| Crystal | Space group | System | Functional | Remark | Result |
|---|---|---|---|---|---|
| α-cristobalite SiO2(101) with a single-silanol surface concentration of 4.9 × 10¹⁴ cm⁻² | - | reaction O-Si(NMe2)3* + H2O → O-Si(NMe2)2(OH)* + HNMe2 (co-reactant's ligand exchange; following O-H* + Si(NMe2)4 → O-Si(NMe2)3* + HNMe2; the grafted Si is bonded to one O of the surface), cell area 1.63 nm² | transition-state theory on r2SCAN+rVV10 | this method missed its lab check on barriers | log10 of the gas-surface reaction rate per available site (s⁻¹) at a reactant partial pressure of 1 Torr and 100 °C -4.9; log10 of the gas-surface reaction rate per available site (s⁻¹) at a reactant partial pressure of 1 Torr and 200 °C -3.7; log10 of the gas-surface reaction rate per available site (s⁻¹) at a reactant partial pressure of 1 Torr and 300 °C -2.9; log10 of the gas-surface reaction rate per available site (s⁻¹) at a reactant partial pressure of 1 Torr and 400 °C -2.3; common logarithm of the rate coefficient in s⁻¹ for reaction from the adsorbed state at T = 100 °C -3.2; common logarithm of the rate coefficient in s⁻¹ for reaction from the adsorbed state at T = 200 °C -0.1 |
| Ni2Si | Pnma | Co2Si-type structure, axes b < a < c, in tension along [100], other stresses relaxed | RPBE | - | true tensile stress σ at ε = 1% 0.98 GPa; true tensile stress σ at ε = 2.5% 2.07 GPa; true tensile stress σ at ε = 3.8% 2.71 GPa; true tensile stress σ at ε = 4.4% 2.90 GPa; true tensile stress σ at ε = 5% 3.07 GPa; true tensile stress σ at ε = 6.2% 3.15 GPa |
| gaseous Ta(CH2SiMe3)Cl4 | - | name: tetrachloro(trimethylsilylmethyl)tantalum | r2SCAN-D4//ωB97X-D3(BJ) | not checked against measurements; the ion is at best metastable | adiabatic ionisation potential (AIP) 8.78 eV |
| F transfer to the surface (WOF4* → WOF3* + F*) on the Si-terminated (112) slab of tetragonal WSi2 with a preadsorbed Cl layer of 6.4 atoms nm⁻² | - | supercell area of 1.24 nm² | r2SCAN+rVV10//rev-vdW-DF2 | the same calculation in rev-vdW-DF2 missed its lab check on clean surfaces' barriers; the layer has a lower arrangement that the search missed; the surface itself rearranges; may include a further rebuilding of the surface | E_a,app (from the gas-phase reactant) 0.15 eV |
| fluorine-passivated Si0.5Ge0.5(100)-2×1 surface with a single F bonded to every dimer atom | - | etch step (*Ge)(*GeF)(*Si)SiF + H(g) → (*GeF)(*Si)SiHF + *Ge• (H• breaking the Si-Ge back bond, from the Si side), at a site with one Si that starts bonded to F at 1.59, Si at 2.35, Ge at 2.39 and Ge at 2.47 Å, whose 2.39 Å bond breaks, 1.22 nm² cell | rev-vdW-DF2//r2SCAN+rVV10 | not checked against measurements; one random arrangement of the alloy | E(product) − E(separated reactants) -1.38 eV |
| diffusion of the pair of substitutional S and a vacancy on Ti sites along the (011) twin boundary in C54 TiSi2 | - | with a the shortest axis and c the longest | RPBE | not checked against measurements; the defect's lowest form includes an antisite, and might come apart | ΔE_seg (reference: same defect in bulk TiSi2, negative = segregation favored) -0.78 eV |
| second transition state (TS2) in the mechanism by which H3PO4 cleaves the W–O bond of WO2(OH)-OWO2OH (a cluster representing WO3) in water | - | 3 further explicit waters, etchant at 1 mol/L, a path on which the metal first binds the new group; at this point: W-O breaks | ωB97M-V/SMD//B3LYP-D4 | - | central W atomic charge (IAO) 2.10 e; charge of the departing O atom in the intrinsic atomic orbital basis -0.73 e |
| Cu | Fm-3m | ordered alloy with Os on 1 of 16 Cu sites, neutral Cu15Os cell of symmetry Im-3m, in tension along [110], other stresses relaxed | RPBE | - | true tensile stress σ at ε = 8.8% 4.15 GPa; true tensile stress σ at ε = 10% 3.58 GPa |
| B2Ti(10-10) slab | P6/mmm | AlB2 prototype, asymmetric slab 15.7 Å thick, relaxed (1×1) cell, interplanar gap at the cut 0.87 Å, B and Ti terminations, B site 2.35 Å beneath the outermost atom of the B-terminated surface | DFT-r2SCAN | r2SCAN probably overstates the clean faces' magnetism | outward displacement from the ideal bulk position 0.01 Å; in-plane displacement from the bulk position 0.00 Å; net Bader charge -0.79 e; nearest-neighbor B-B distance 1.751 Å |
| the aqueous oxidation of the Ge-Ge bond of Ge(OH)F2-GeH3 (a cluster model of germanium) by peracetic acid | - | 3 further explicit waters, etchant at 1 mol/L, multistep oxidation | ωB97M-V/SMD//B3LYP-D4 | this method missed its lab check; the change with temperature is unreliable; B3LYP-D4 and ωB97M-V disagree, so the saddle may be misplaced; ωB97M-V's barriers for Ge and SiGe are far above those from measured etch rates | Gibbs energy of activation at 80 °C taken as the largest increase from the reactants or any preceding minimum 105.5 kJ mol⁻¹; log10 of the Eyring rate constant per bond (s⁻¹) at 80 °C and 1 M etchant -2.7 |
| MoO2I2* → MoOI2* + O* on Mo(110) already carrying 5.3 × 10¹⁴ I adatoms/cm² | - | supercell area of 1.12 nm² | r2SCAN+rVV10//rev-vdW-DF2 | the same calculation in rev-vdW-DF2 missed its lab check on clean surfaces' barriers; the barrier may be too high, as the path starts above the reactants' lowest state; the layer rearranges into a higher form than its reference, and a lower one may exist | E_a,app (from the gas-phase reactant) -2.62 eV; ΔE_a,app (covered − clean), with gas-phase reference states 3.93 eV |
| fourth transition state in the aqueous oxidation of the Ge-Si bond of GeH3-SiH3 (a cluster model of SiGe) by H2O2 with F⁻ | - | 3 further explicit waters, etchant at 1 mol/L, its parts already together, multistep oxidation; at this point: Ge-O forms and O-O breaks | B3LYP-D4/C-PCM | - | length of the Ge–Si bond to the leaving group 5.413 Å; magnitude of the imaginary vibrational frequency 567 cm-1; internuclear distance of the nascent Ge–O bond 2.837 Å; angle θ between the incipient bond and the bond to the leaving group (LG) 24 degrees |